Within r²SCAN+rVV10, the (001) surface of As2S3O12 (P21/c) (ending in O over 2 O) is found to have an E − E_VBM of occupied surface states of 0.22 eV and a mean in-plane tensile surface stress of 0.0 N/m. A (210) slab of cubic GaCa₃O (No. 221) (outermost layer CaGa, subsurface Ca₂O) was studied in DFT-r2SCAN, where its vacuum work function equals 2.9 eV. In the lab, SiC (phase not stated) shows a mean surface energy of 2.8 J/m² (ceramic). A (11-20) slab of 24R-SiC (outermost layer SiC, subsurface SiC) was studied in DFT-r2SCAN, where its surface energy per unit area equals 3.1 J/m². Within r²SCAN+rVV10 with HSE06 band edges, C on F's site in Sc2CF2 (P-3m1) (in the growth that favours it most) (remark: further charges may be stable) is found to have a midgap formation energy of 2.18 eV.